Ni3Zn3Si [R-3m] / vdW-DF-C09 / enthalpy of formation: -0.29 eV per atom
ZrSe2Br2 [C2/m] / PET-OMAD-S+D3(BJ) (machine-learned potential) / enthalpy of formation: -1.27 eV per atom
tetragonal GaPdRuZr [I-4m2, #119] / DFT (PBEsol) / enthalpy of formation: -0.65 eV per atom
Mg2SnSiN4 [I-4] / DFT-LDA / enthalpy of formation: -1.02 eV per atom
tetragonal AgCdCuGeTe4 [I-4, #82] / DFT-LDA / enthalpy of formation: -0.01 eV per atom
tetragonal As2BaCoRh [I-4m2, #119] / WC / enthalpy of formation: -0.68 eV per atom
orthorhombic C4HfNb3 [Cmmm, #65] / r2SCAN+D3(BJ) / enthalpy of formation: -0.83 eV per atom
orthorhombic HfNiSi3Zr [Amm2, #38] / DFT-LDA / enthalpy of formation: -0.58 eV per atom
Ba2Zn [Amm2] / HSE06 hybrid DFT (remark: doubtful: it includes the strain energy of another functional's geometry) / enthalpy of formation: -0.04 eV per atom
tetragonal CoCuPt2 [P4/mmm, #123] / SevenNet-0 (machine-learned potential) / enthalpy of formation: -0.11 eV per atom
tetragonal ordered Cd0.25Zn0.75O [P-4m2, #115] / HSE06 hybrid DFT / enthalpy of formation: -1.38 eV per atom
trigonal Br6CsHgIn [P312, #149] / r2SCAN meta-GGA / enthalpy of formation: -1.22 eV per atom
MgPd3Ni2 [P-3m1] / r2SCAN+rVV10 / enthalpy of formation: -0.19 eV per atom
Sr2CdO2ClBr [I4mm] / MS1 / enthalpy of formation: -2.14 eV per atom
VHfCN [I41md] / DFT-LDA (remark: doubtful: it includes the strain energy of another functional's geometry) / enthalpy of formation: -1.17 eV per atom
orthorhombic ordered CdS0.2Te0.8 [Imm2, #44] / r2SCAN meta-GGA / enthalpy of formation: -0.60 eV per atom
HgZnSn2Sb4 [I-4] / DFT (PBEsol) / enthalpy of formation: 0.02 eV per atom
tetragonal As2Co2HfZr [P-4m2, #115] / HSE06 hybrid DFT / enthalpy of formation: -0.82 eV per atom
tetragonal CdNaRbSe2 [I-4m2, #119] / DFT (PBEsol) / enthalpy of formation: -0.91 eV per atom
HfV2O4 [I41/amd] / DFT (PBEsol) / enthalpy of formation: -2.49 eV per atom
BaPdGa [P4/nmm] / MACE-MPA-0 (machine-learned potential) / enthalpy of formation: -0.61 eV per atom
orthorhombic Ba3O7Sr4 [Immm, #71] / DFT (PBEsol) / enthalpy of formation: -2.69 eV per atom
triclinic Br3CaI3In2Pb [P1, #1] / PET-OMat-S (machine-learned potential) / enthalpy of formation: -1.13 eV per atom
cubic Nb3Pd [Pm-3n, #223] / DFT (PBEsol) / enthalpy of formation: -0.17 eV per atom
tetragonal CuHf2Sn [P4/mmm, #123] / HSE06 hybrid DFT / enthalpy of formation: -0.20 eV per atom
tetragonal AsAu2BBa [I4mm, #107] / r2SCAN-L / enthalpy of formation: -0.31 eV per atom
orthorhombic Ba3La [Pmm2, #25] / r2SCAN meta-GGA / enthalpy of formation: 0.17 eV per atom
trigonal Mo3Se4Te4W [P3m1, #156] / DFT-LDA / enthalpy of formation: -0.47 eV per atom
ScGe2TaO6 [Amm2] / DFT (PBEsol) / enthalpy of formation: -2.35 eV per atom
Ga3In2As4Sb [R3m] / DFT (PBEsol) / enthalpy of formation: -0.17 eV per atom
monoclinic Cr2In3NiO6 [C2/m, #12] / r2SCAN+rVV10 (remark: not the ground state) / enthalpy of formation: -1.64 eV per atom
monoclinic CdO6RuSr2 [C2/m, #12] / r2SCAN meta-GGA / enthalpy of formation: -1.98 eV per atom